r2SCAN ΔSCF on r2SCAN+rVV10 geometries predicts that a C atom (in C2H6N; bonded to 3 H and N; one of 2 alike) of the adsorbed product of the step Ti(NMe2)4 → Ti(NMe2)3* + NMe2* on clean Ta(110) (adsorbed at a surface density of 0.81 × 10¹⁴ per cm²) (remark: not checked against measurements; the product may have lower forms) has a core-level C 1s binding-energy shift (relative to C bonded to 3 H and N in gaseous Ti(NMe2)4, a mean over 8 such atoms, after adding the adsorbate-free surface's work function) of -0.45 eV, an initial-state part of the C 1s shift (relative to C bonded to 3 H and N in gaseous Ti(NMe2)4, a mean over 8 such atoms, after adding the adsorbate-free surface's work function) of 1.98 eV and a final-state (screening) part of the C 1s shift (relative to C bonded to 3 H and N in gaseous Ti(NMe2)4, a mean over 8 such atoms, after adding the adsorbate-free surface's work function) of -2.43 eV.
r2SCAN ΔSCF on r2SCAN+rVV10 geometries gives a C atom (bonded to 2 H, C and Zn, and to Al of the surface) of intact adsorbed ZnEt2 on pristine surface of amorphous Al2O3 (adsorbed at a surface density of 0.90 × 10¹⁴ per cm²) (remark: not checked against measurements; one small patch, and a learned potential made the glass; at best metastable, as a reacted form is lower; a bond of the surface opens) a C 1s chemical shift relative to C bonded to 2 H, C and Zn in gas-phase Zn(C2H5)2 of 0.28 eV, a ΔEi for C 1s relative to C bonded to 2 H, C and Zn in gaseous ZnEt2 of 1.15 eV and a final-state (screening) part of the C 1s shift (relative to C bonded to 2 H, C and Zn in gaseous ZnEt2) of -0.87 eV.
HSE06 ΔSCF on r2SCAN+rVV10 geometries gives a C atom (in a molecule with no bond to the surface; bonded to 3 H and C; one of 3 alike) of intact adsorbed (3-aminopropyl)triethoxysilane on low-cristobalite SiO2 (101) facet terminated by single silanols at 4.9/nm² (adsorbed at a surface density of 0.61 × 10¹⁴ per cm²) (remark: not checked against measurements) a core-level C 1s binding-energy shift (relative to C bonded to 3 H and C in gaseous APTES) of -0.12 eV.
PBEsol ΔSCF on r2SCAN+rVV10 geometries predicts that a C atom (bonded to H, O and 2 C) of intact adsorbed AlMe2(OiPr) on bare Cu(111) (coverage 0.67 per nm²) (remark: not checked against measurements) has a core-level C 1s binding-energy shift (relative to C bonded to H, O and 2 C in gaseous AlMe2(OiPr), after adding the adsorbate-free surface's work function) of -0.91 eV.
PBEsol ΔSCF on r2SCAN+rVV10 geometries gives a C atom (in C5H2F6O2; bonded to 3 F and C; one of 2 alike) of reacted hexafluoroacetylacetone (enol) (inserted into a surface Ge-Si bond) on Si0.5Ge0.5(100), with OH on each dimer's Si and H on its Ge, on alternate sides of the row (coverage 0.82 per nm²) (remark: not checked against measurements; one random arrangement of the alloy; other products may be lower; less sure, as electrons probably drifted into a level that the hole pulls down) a core-level shift of C 1s with respect to the C bonded to 3 F and C in gaseous hexafluoroacetylacetone, averaged over 2 such atoms of -2.29 eV.
HSE06 ΔSCF on r2SCAN+rVV10 geometries gives a C atom (bonded to H, N and 2 C; one of 2 alike) of intact adsorbed SiH3(NiPr2) on bare (10-10) face of GaN (adsorbed at a surface density of 1.01 × 10¹⁴ per cm²) (remark: not checked against measurements; at best metastable, as a reacted form is lower) a core-level C 1s binding-energy shift (relative to C bonded to H, N and 2 C in gaseous SiH3(NiPr2)) of -0.03 eV.
r2SCAN ΔSCF on r2SCAN+rVV10 geometries predicts that a C atom (in C10H9Ru; bonded to H, 2 C and Ru; one of 9 alike) of the adsorbed product of the step RuCp2 → C10H9Ru* + H* (RuCp2 dissociates at a C-H bond of a ring) on Pt(111) with a quarter monolayer of O adsorbed at fcc hollows in a (2×2) pattern (adsorbed at a surface density of 0.94 × 10¹⁴ per cm²) (remark: not checked against measurements; the program warned about the relaxation's electronic state; the product may have lower forms) has an EB(C 1s) + Φ(adsorbate-free surface) − EB(C 1s, C bonded to H, 2 C and Ru in RuCp2 gas) of 0.66 eV, an initial-state part of the C 1s shift (relative to C bonded to H, 2 C and Ru in gaseous RuCp2, after adding the adsorbate-free surface's work function) of 2.59 eV and a final-state (screening) part of the C 1s shift (relative to C bonded to H, 2 C and Ru in gaseous RuCp2, after adding the adsorbate-free surface's work function) of -1.93 eV.
RPBE ΔSCF on r2SCAN+rVV10 geometries predicts that a C atom (bonded to H, N and 2 C; C-N 1.48 Å, C-C 1.52 to 1.53 Å) of intact adsorbed SiH3(NiPr2) on bare Ru(0001) (coverage 0.99 per nm²) (remark: not checked against measurements; at best metastable, as a reacted form is lower) has a core-level C 1s binding-energy shift (relative to C bonded to H, N and 2 C in gaseous SiH3(NiPr2), 1.47, 1.53 and 1.53 Å from its heavy neighbours, after adding the adsorbate-free surface's work function) of -1.08 eV.
HSE06 ΔSCF on r2SCAN+rVV10 geometries gives a C atom (in C2H7NSi; bonded to 3 H and N; one of 2 alike) of the adsorbed product of the step N-SiH(NMe2)2* + H → N-SiH(NMe2)* + HNMe2 (earlier: SiH(NMe2)3 binds at N-H and loses NMe2 as HNMe2) on NH2- and NH-covered beta-phase Si3N4(0001) (6.0 and 6.0 per nm², respectively) (adsorbed at a surface density of 0.67 × 10¹⁴ per cm²) (remark: not checked against measurements; the product may have lower forms) a C 1s CLS (ref.: C bonded to 3 H and N in SiH(NMe2)3 gas) of -1.06 eV.
PBEsol ΔSCF on r2SCAN+rVV10 geometries gives a C atom (in CH3; bonded to 3 H, and to Ga of the surface) of reacted GaMe3 (split into C2H6Ga (on As) and CH3 (on Ga)) on bare (110) face of In0.5Ga0.5As (adsorbed at a surface density of 0.69 × 10¹⁴ per cm²) (remark: not checked against measurements; the alloy is an ordered stand-in; other products may be lower) a C 1s core-level shift relative to C bonded to 3 H and Ga in gas-phase GaMe3 of -1.66 eV.
RPBE ΔSCF on r2SCAN+rVV10 geometries gives a C atom (bonded to 2 H and O, and to Si of the surface) of intact adsorbed HCHO on pristine NiSi(010) in the Pnma setting with b as the smallest lattice parameter (adsorbed at a surface density of 0.89 × 10¹⁴ per cm²) (remark: not checked against measurements; the thin slab distorts; the surface is metastable, as it has a lower form) a vacuum-referenced C 1s BE shift (adsorbate-free substrate's work function added) from the gas-phase HCHO value for C with bonds to 2 H and O of -4.88 eV.
PBEsol ΔSCF on r2SCAN+rVV10 geometries gives a C atom (in C12H33HfN4; bonded to 2 H, N and C; C-N 1.48 Å, C-C 1.51 Å) of reacted Hf(NEtMe)4 (turned into C12H33HfN4 (with H from the slab, on O)) on amorphous HfO2 with 6.7 OH per nm² (coverage 0.42 per nm²) (remark: not checked against measurements; one small patch, and a learned potential made the glass; other products may be lower) a C 1s BE shift from C with 2 H, N and C as bonded neighbors in TEMAH vapor of -0.46 eV.
HSE06 ΔSCF gives a C atom (bonded to 1 O at 1.43 Å and 3 Si at 1.90 to 1.95 Å; 3.0 Å from the defect's centre; 0.8 Å into the 4H-SiC from the interface at the C face (000-1) of 4H-SiC) at interstitial H (charge +1; at the interface at the C face (000-1) of 4H-SiC) in a stack of 4H-SiC with a nitrided SiO2 dielectric on its polar faces (remark: atoms' shifts narrowly missed their lab check; one small model of the interface) a defect-induced shift in the C 1s binding energy of the same atom of 0.54 eV.
PBEsol ΔSCF on r2SCAN+rVV10 geometries predicts that a C atom (bonded to 2 H and 2 C; one of 2 alike) of intact adsorbed BuOH on p(2×1)-O/Mo(110) (0.5 ML, threefold hollow) (adsorbed at a surface density of 0.89 × 10¹⁴ per cm²) (remark: not checked against measurements; the hole is probably overscreened in this small cell) has a core-level C 1s binding-energy shift (relative to C bonded to 2 H and 2 C in gaseous BuOH, a mean over 2 such atoms, after adding the adsorbate-free surface's work function) of -0.23 eV.
r2SCAN ΔSCF on r2SCAN+rVV10 geometries gives a C atom (in C5H7O2; bonded to 3 H and C; one of 2 alike) of reacted acetylacetone (enol) (split into C5H7O2 (on Si) and H (on Si)) on bare 2×2 adatom–rest-atom reconstructed (111) face of Si (adsorbed at a surface density of 0.65 × 10¹⁴ per cm²) (remark: not checked against measurements; the real surface's full reconstruction is left out; other products may be lower; less sure, as electrons probably drifted into a level that the hole pulls down) a core-level C 1s binding-energy shift relative to C bonded to 3 H and C in gaseous Hacac, a mean over 2 such atoms of -0.85 eV and a final-state (screening) part of the C 1s shift (relative to C bonded to 3 H and C in gaseous Hacac, a mean over 2 such atoms) of -2.02 eV.
RPBE ΔSCF on r2SCAN+rVV10 geometries gives a C atom (bonded to O and 2 C, and to Ir of the surface; C-O 1.44 Å, C-C 1.50 to 1.51 Å, C-surface Ir 2.18 Å; one of 2 alike) of intact adsorbed Ir(acac)3 on bare Ir(111) (coverage 0.63 per nm²) (remark: not checked against measurements) a core-level C 1s binding-energy shift (relative to C bonded to O and 2 C in gaseous Ir(acac)3, after adding the adsorbate-free surface's work function) of -0.74 eV.
PBEsol ΔSCF on r2SCAN+rVV10 geometries predicts that a C atom (in C2H5O; bonded to 3 H and C) of reacted EtOH (split into C2H5O (on C) and H (on C)) on bare diamond(100), with symmetric dimers (2×1) (coverage 0.99 per nm²) (remark: not checked against measurements; other products may be lower) has a C 1s CLS vs. C bonded to 3 H and C in gas-phase ethanol of -0.39 eV.
PBEsol ΔSCF on r2SCAN+rVV10 geometries predicts that a C atom (in C2H5; bonded to 3 H and C, and to W of the surface; one of 2 alike) of the adsorbed product of the step ZnEt* → Zn* + Et* (earlier: ZnEt2 dissociates at its bond to Et) on bare W(110) (coverage 0.88 per nm²) (remark: not checked against measurements; the product may have lower forms) has a C 1s CLS (reference: C bonded to 3 H and C in gas-phase Et2Zn, work function φ of the adsorbate-free surface added) of -0.38 eV.
PBEsol ΔSCF on r2SCAN+rVV10 geometries gives a C atom (in C2H6Ga; bonded to 3 H and Ga; C-Ga 1.95 Å) of the adsorbed product of the step O-H* + GaMe3 → O-GaMe2* + CH4 on hydroxylated (111) surface of bixbyite-type In2O3 with a bridging OH coverage of 3.4 nm⁻² (adsorbed at a surface density of 0.56 × 10¹⁴ per cm²) (remark: not checked against measurements; the product may have lower forms) a C 1s core-level shift relative to C bonded to 3 H and Ga in gas-phase GaMe3 of -1.87 eV.
PBEsol ΔSCF on r2SCAN geometries gives Ti on Si's site next to interstitial C in 4H-SiC (P63mc) (4H polytype, charge 0, on the Si site with 4 C at 1.88 to 1.89 Å and the C site with 4 Si at 1.89 Å, atom: C with 3 Si at 1.83 Å and 1 Ti at 2.06 Å, 2.1 Å from the defect) (remark: such values missed their lab check) a C 1s binding energy shift with respect to the corresponding site in the pristine bulk of -0.97 eV and a C 1s BE shift referenced to the mean over C sites in the pristine host of -1.00 eV.
r2SCAN ΔSCF on r2SCAN+rVV10 geometries gives a C atom (bonded to H and 2 C) of intact adsorbed hexafluoroacetylacetone (enol) on bare (110) face of GaAs (adsorbed at a surface density of 0.74 × 10¹⁴ per cm²) (remark: not checked against measurements) a ΔBE(C 1s) vs. C bonded to H and 2 C in Hhfac(g) of -2.79 eV, an initial-state part of the C 1s shift (relative to C bonded to H and 2 C in gaseous Hhfac) of -0.96 eV and a final-state (screening) part of the C 1s shift (relative to C bonded to H and 2 C in gaseous Hhfac) of -1.83 eV.
PBEsol ΔSCF on r2SCAN+rVV10 geometries gives a C atom (bonded to 3 H and Si; C-Si 1.88 Å) of intact adsorbed SiMe2(NMe2)2 on bare β-Ga2O3(010) (coverage 0.73 per nm²) (remark: not checked against measurements; the surface is metastable, as it has a lower form; at best metastable, as a reacted form is lower) a C 1s photoemission peak shift on the binding-energy scale, taking C coordinated to 3 H and one Si in vapor-phase SiMe2(NMe2)2 as zero of 1.47 eV.
HSE06 ΔSCF on r2SCAN+rVV10 geometries predicts that a C atom (in C9H24N3Zr; bonded to 3 H and N; one of 3 alike) of the adsorbed product of the step O-H* + Zr(NEtMe)4 → O-Zr(NEtMe)3* + HNEtMe on hydroxylated (-111) surface of monoclinic ZrO2 with 4.5 bridging OH groups per nm² (adsorbed at a surface density of 0.75 × 10¹⁴ per cm²) (remark: not checked against measurements; the product may have lower forms) has a ΔEB C 1s relative to Zr(NEtMe)4 in the gas phase, C with 3 H and N neighbours, averaged over 4 atoms of -0.83 eV.
PBEsol ΔSCF on r2SCAN+rVV10 geometries gives a C atom (bonded to H and 2 N) of intact adsorbed imidazole on hydroxylated anatase TiO2(001) at a terminal OH coverage of 4.7 nm⁻² (adsorbed at a surface density of 0.78 × 10¹⁴ per cm²) (remark: not checked against measurements; the real surface's full reconstruction is left out) a core-level C 1s binding-energy shift (relative to C bonded to H and 2 N in gaseous imidazole) of 0.19 eV.